Task: estimate the rev-vdW-DF2 with spin-orbit coupling result for a bilayer of WSSe (S-W-Se from the bottom) on MoSSe (Se-Mo-S from the bottom) in AbA CaC stacking (sites lettered from the bottom, anions in capitals, strained to a common lattice) (remark: not checked against measurements).
Answer: computed VBM–CBM gap 0.93 eV

Q: What does r2SCAN+rVV10 give for rutile-type TiO2 ((001) film, strain ratio ε/ε_coherent = 25% on MoO2, SG I212121) (remark: not checked against measurements; its symmetry isn't settled)?
A: The computed VBM–CBM gap is 2.26 eV.

Task: estimate the HSE06 on r2SCAN+rVV10 geometries result for wurtzite GaN co-doped with Sr (25% of cation sites) and Sn (25% of cation sites) (zero external stress, single Ga24Sr12Sn12N48 SQS cell, lowest-lying free (unconstrained) switching path found, 48-f.u. cell) (remark: a structure has almost no gap, so the k-mesh may be too coarse).
Answer: computed VBM–CBM gap (at the transition state) 1.19 eV

Task: estimate the DD-PBE0 on r2SCAN+rVV10 geometries result for the layered Ruddlesden-Popper perovskite Ca2ZrO4 ((001) film under 0% biaxial strain, Pbca) (remark: not checked against measurements).
Answer: computed VBM–CBM gap 6.26 eV

Task: estimate the r2SCAN+rVV10 result for t-phase ZrO2 (P42/nmc) with 6.25% Gd (cation-site basis) and 1.56% compensating O vacancies (O-site basis) (in-plane cell vectors of the polar phase's (111) plane scaled by +2% biaxial strain, own orientation of lowest energy, one special quasi-random Zr30Gd2O63 cell) (remark: not checked against measurements; the tetragonal cell is distorted, and is tetragonal only on average; 4f levels left out).
Answer: computed VBM–CBM gap (counting any defect levels) 4.43 eV

Task: estimate the HSE06 on r2SCAN+rVV10 geometries result for wurtzite GaN with Mg on 8.33% of the cation sites and O on 8.33% of the anion sites (stress-free, one quasi-random Ga44Mg4N44O4 cell, lowest unconstrained path found for polarization reversal in 48 formula units).
Answer: computed VBM–CBM gap (at the transition state) 3.01 eV

Task: estimate the HSE06 result for polar orthorhombic (Pca21) ZrO2 with Ce on 12.5% of the cation sites, with the dopants filling adjacent cation planes in turn, normal to the polar phase's b axis (stress-free, Zr28Ce4O64 cell) (remark: not checked against measurements).
Answer: computed VBM–CBM gap (counting any defect levels) 4.02 eV

Q: What does HSE06 on r2SCAN+rVV10 geometries give for In-doped wurtzite Al0.67Sc0.33N with In on 4.17% of cation sites (no applied stress, one SQS realization with cell contents Al30Sc16In2N48) (remark: this method missed its lab check)?
A: The computed VBM–CBM gap (counting any defect levels) is 4.55 eV.

Q: What does HSE06 give for tetragonal (P42/nmc) HfO2 with Ce on 12.5% of the cation sites, with the dopants filling adjacent cation planes in turn, normal to the polar phase's b axis (stress-free, Hf28Ce4O64 cell) (remark: not checked against measurements)?
A: The computed VBM–CBM gap (counting any defect levels) is 4.20 eV.

Task: estimate the r²SCAN result for monoclinic (P21/c) HfO2 with La on 6.25% of the cation sites and Ta on 6.25% of the cation sites (clamped to the polar phase's (001) plane at -2% biaxial strain, in its own lowest orientation, one quasi-random Hf28La2Ta2O64 cell) (remark: not checked against measurements).
Answer: computed VBM–CBM gap (counting any defect levels) 4.11 eV

Q: What does HSE06 on r2SCAN+rVV10 geometries give for rock salt AlN with Ti on 4.17% of the cation sites and C on 4.17% of the anion sites (stress-free, one quasi-random Al46Ti2C2N46 cell) (remark: this method missed its lab check)?
A: The computed VBM–CBM gap (counting any defect levels) is 3.28 eV.

Q: What does HSE06 give for Sc-doped wurtzite AlN with Sc on 37.5% of cation sites (no applied stress, one SQS realization with cell contents Al30Sc18N48) (remark: this method missed its lab check)?
A: The computed VBM–CBM gap (counting any defect levels) is 4.59 eV.

Q: What does HSE06 give for Hf0.5Zr0.5O2 in the monoclinic P21/c structure, Ge content 6.25% of cation sites, uncompensated oxygen-vacancy content 3.12% of oxygen sites (no applied stress, one SQS realization with cell contents Hf15Zr15Ge2O62) (remark: not checked against measurements)?
A: The computed VBM–CBM gap (counting any defect levels) is 3.32 eV.

Task: estimate the HSE06 result for B-doped wurtzite Ga0.75Sc0.25N with B on 12.5% of cation sites (no applied stress, one SQS realization with cell contents Ga30Sc12B6N48) (remark: this method missed its lab check).
Answer: computed VBM–CBM gap (counting any defect levels) 3.11 eV

Q: What does r2SCAN+rVV10 give for orthorhombic LaYO3 (Pnma) (remark: this method missed its lab check)?
A: The computed VBM–CBM gap is 5.00 eV.

Task: estimate the HSE06 on r2SCAN+rVV10 geometries result for antipolar orthorhombic (Pbca) ZrO2 with Mg on 3.12% of the cation sites and compensating vacancies on 1.56% of the O sites (clamped to the polar phase's (001) plane at -1% biaxial strain, in its own lowest orientation, one quasi-random Zr31MgO63 cell) (remark: not checked against measurements).
Answer: computed VBM–CBM gap (counting any defect levels) 5.22 eV

Task: estimate the HSE06 on r2SCAN+rVV10 geometries result for B-doped wurtzite GaN with B on 4.17% of cation sites (Ga46B2N48 SQS (one configuration), (0001) film strained biaxially by +1%, homogeneous +P to -P or reverse switching through the layered hexagonal structure).
Answer: computed VBM–CBM gap (at the transition state) 3.28 eV

Task: estimate the HSE06 result for wurtzite AlN with Y on 8.33% of the cation sites, with the dopants confined to every second basal plane (stress-free, Al44Y4N48 cell) (remark: this method missed its lab check).
Answer: computed VBM–CBM gap (counting any defect levels) 4.97 eV

Task: estimate the HSE06 result for polar orthorhombic (Pca21) Hf0.5Zr0.5O2 with Al on 3.12% of the cation sites and Ta on 3.12% of the cation sites (no applied stress, one SQS realization with cell contents Hf15Zr15AlTaO64) (remark: not checked against measurements).
Answer: computed VBM–CBM gap (counting any defect levels) 5.32 eV

Task: estimate the LDA result for antipolar orthorhombic (Pbca) Hf0.5Zr0.5O2 doped with 6.25 cat.% Sb, charge-compensated by oxygen vacancies on 1.56% of the O sites (no applied stress, one SQS realization with cell contents Hf15Zr15Sb2O63) (remark: not checked against measurements).
Answer: computed VBM–CBM gap (counting any defect levels) 2.06 eV

Task: estimate the r²SCAN result for antipolar orthorhombic (Pbca) ZrO2 with Ge on 12.5% of the cation sites, with the dopants filling adjacent cation planes in turn, normal to the polar phase's c axis (variable-cell relaxation to zero stress, Zr28Ge4O64 supercell) (remark: not checked against measurements).
Answer: computed VBM–CBM gap (counting any defect levels) 3.84 eV

Q: What does HSE06 on r2SCAN+rVV10 geometries give for wurtzite GaN with Lu on 16.7% of the cation sites ((0001) film at 0% biaxial strain, one quasi-random Ga40Lu8N48 cell, lowest unconstrained path found for polarization reversal in 48 formula units)?
A: The computed VBM–CBM gap (at the transition state) is 3.02 eV.

Q: What does r²SCAN give for wurtzite AlN co-doped with Zn (8.33% of cation sites) and V (4.17% of cation sites) (no applied stress, one SQS realization with cell contents Al42Zn4V2N48) (remark: the same calculation in HSE06 missed its lab check)?
A: The computed VBM–CBM gap (counting any defect levels) is 1.74 eV.

Q: What does HSE06 on r2SCAN+rVV10 geometries give for monoclinic Hf0.5Zr0.5O2, space group P21/c, with Sn substituted on 6.25% of the cation sublattice (in-plane cell vectors of the polar phase's (001) plane scaled by 0% biaxial strain, own orientation of lowest energy, one special quasi-random Hf15Zr15Sn2O64 cell) (remark: not checked against measurements)?
A: The computed VBM–CBM gap (counting any defect levels) is 5.28 eV.

Task: estimate the HSE06 on r2SCAN+rVV10 geometries result for P21/c HfO2 with 6.25% of the cations replaced by Sc, charge-balanced by O vacancies at 1.56% site concentration (in-plane cell vectors of the polar phase's (111) plane scaled by +1% biaxial strain, own orientation of lowest energy, one special quasi-random Hf30Sc2O63 cell) (remark: not checked against measurements).
Answer: computed VBM–CBM gap (counting any defect levels) 5.18 eV

Q: What does HSE06 on r2SCAN+rVV10 geometries give for P-doped wurtzite Al0.67Sc0.33N (8.33% anion substitution) (zero external stress, single Al32Sc16P4N44 SQS cell, lowest-lying free (unconstrained) switching path found, 48-f.u. cell)?
A: The computed VBM–CBM gap (at the transition state) is 2.75 eV.

Task: estimate the PBEsol result for perovskite SrTiO3 with 1 Ga for Ti and 1 interstitial H in 4 formula units (lowest arrangement found, stress-free, space group Pm) (remark: not checked against measurements).
Answer: computed VBM–CBM gap 1.91 eV

Task: estimate the HSE06 on r2SCAN+rVV10 geometries result for polar orthorhombic (Pca21) Hf0.5Zr0.5O2 with Ge on 6.25% of the cation sites ((001) film with εxx = εyy = -3% in the film plane, one Hf15Zr15Ge2O64 SQS supercell, homogeneous reversal, former spacer layers carrying the polarization afterwards and former polar layers acting as spacers).
Answer: computed VBM–CBM gap (at the transition state) 5.42 eV

Task: estimate the r2SCAN+rVV10 result for monoclinic HfO2 (space group P21/c) with 50% Zr on the cation sublattice, the dopants stacked plane by plane in adjacent cation planes perpendicular to the c axis of the polar phase (variable-cell relaxation to zero stress, Hf16Zr16O64 supercell).
Answer: computed VBM–CBM gap (counting any defect levels) 4.29 eV

Task: estimate the HSE06 on r2SCAN+rVV10 geometries result for polar orthorhombic (Pca21) ZrO2 with Ti on 6.25% of the cation sites ((111) layer, +1% biaxial strain, one quasi-random Zr30Ti2O64 structure, lowest polarization-inversion path found with no constraint on the path, 32 formula units).
Answer: computed VBM–CBM gap (at the transition state) 4.99 eV

Q: What does HSE06 on r2SCAN+rVV10 geometries give for the (11-20)-plane 180° domain wall of wz-ZnO (armchair inversion domain boundary, -2% biaxial strain perpendicular to the c axis) (remark: not checked against measurements; small changes of the gap are unreliable)?
A: The computed VBM–CBM gap (of a single domain, on the supercell's k-mesh) is 2.51 eV, the computed VBM–CBM gap (with the walls, on the supercell's k-mesh) is 2.53 eV, the VBM shift relative to a single domain is 0.03 eV and the CBM shift with respect to the single domain is 0.05 eV.

Q: What does r2SCAN+rVV10 give for a rutile-type TiO2–SiO2 superlattice with (100) interfaces (alternating 1 and 3 cation layers, stress-free, space group P2/m) (remark: not checked against measurements)?
A: The computed VBM–CBM gap is 1.58 eV.